Calculated properties

crystal & space group & system & method & remark & work function [eV] & lab value \\
\hline
Ir5CoAl6(0 1 0) slab & #65 & slab thickness = 6.4 Å & DFT-LDA & doubtful & 5.12 & - \\
WP2 & C2/m & (100) surface, 11.1 Å film & PW91 & - & 4.56 & - \\
PbSnSe2Te & #160 & ultrathin sheet, 2-layer & rev-vdW-DF2 & doubtful & 5.47 & - \\
CoFe(1 0 0) slab & #65 & slab thickness = 8.3 Å & r²SCAN & - & 3.81 & - \\
Zr2Au(1 0 0) slab & #139 & slab thickness = 5.0 Å & r2SCAN+rVV10 & - & 3.70 & - \\
HfZr2VSe8 & #12 & ultrathin sheet, 1-layer & PBE+D3(BJ) & - & 5.49 & - \\
MgPt2Al(0 0 1) slab & #4 & slab thickness = 14.9 Å & GGA-PBEsol & - & 4.06 & - \\
NiAs-type TiS(10-10) slab & - & slab thickness = 8.5 Å & GGA-PBE & - & 3.88 & - \\
L11 NiCu(11-20) slab & - & slab thickness = 4.9 Å & DFT-LDA & - & 4.88 & - \\
WTiO4(1 0 0) slab & #119 & slab thickness = 7.7 Å & GGA-PBEsol & - & 3.82 & - \\
ordered Sc0.5In0.5N & - & film with its surfaces parallel to the (010) planes, t_film ≈ 8 Å, surface ∥ parent {110}_cubic, outermost Sc → Al & HSE & doubtful & 5.19 & - \\
PdNiGeSi(0 0 1) slab & #4 & slab thickness = 11.1 Å & r²SCAN & - & 4.55 & - \\
HfTiN(1 0 0) slab & #65 & slab thickness = 10.4 Å & RPBE & - & 3.45 & - \\
TaAsP & C2/m & (100) surface, 15.9 Å film & HSE03 & - & 4.81 & - \\
Ag2CuSn(0 1 0) slab & #11 & slab thickness = 9.1 Å & GGA-PBEsol & - & 4.53 & - \\
PdCuSn2(0 1 0) slab & #58 & slab thickness = 10.6 Å & GGA-PBEsol & - & 4.37 & - \\
KVSe2(0 0 1) slab & #15 & slab thickness = 10.4 Å & GGA-PBE & - & 3.84 & - \\
WSnS3Se & - & sheet & r²SCAN & doubtful & 5.98 & - \\
NbCu & P63/mmc & (10-10) surface, 13.8 Å film & GGA-PBE & - & 4.64 & - \\
Sc3RuC4(1 0 0) slab & #71 & slab thickness = 6.6 Å & DFT-LDA & - & 2.99 & - \\
BaPtSi & - & film with its surfaces parallel to the (001) planes, roughly 10 angstroms thick, using the ordered phase's crystallographic axes & GGA-PBEsol & - & 3.05 & - \\
AgAl(11-20) slab & #166 & slab thickness = 10.4 Å & r2SCAN+SOC & - & 4.27 & - \\
Mo3ReS5Te3 & #8 & ultrathin sheet, 1-layer & rev-vdW-DF2 & doubtful & 4.89 & - \\
Sn2Si3C2Ge3(11-20) slab & #160 & slab thickness = 7.5 Å & DFT-LDA & - & 4.66 & - \\
ThCu2 & - & (10-11) film, about 10 Å thick, with Al for the outermost Cu & r2SCAN+SOC & - & 3.43 & - \\
TiCuAl2(1 0 0) slab & #31 & slab thickness = 4.1 Å & GGA-PBEsol & - & 4.40 & - \\
NiAgCu2(0 1 0) slab & #11 & slab thickness = 7.9 Å & r2SCAN+rVV10 & - & 4.39 & - \\
FeB-type YPt(0 1 0) slab & #62 & slab thickness = 4.5 Å & GGA-PBEsol & - & 3.56 & - \\
TiSi & - & film with its surfaces parallel to the (001) planes, thickness ~10 Å, V replacing the outermost Si atoms & DFT-LDA & doubtful & 3.78 & - \\
Hf2InC MAX phase(10-10) slab & - & slab thickness = 11.5 Å & GGA-PBE & - & 3.64 & - \\
omega-phase Ti(10-10) slab & - & slab thickness = 12.9 Å & GGA-PBE & - & 3.34 & Ti (P63/mmc): work function = 4.3 eV (approximate value) \\
AuCuAl2 & P21/m & (001) surface, 18.9 Å film & GGA-PBEsol & - & 4.56 & - \\